{"compound": "indium(I) selenide (In2Se)", "space_group": "P-3m1, #164", "method": "DFT-PBEsol", "K0 [GPa]": 37}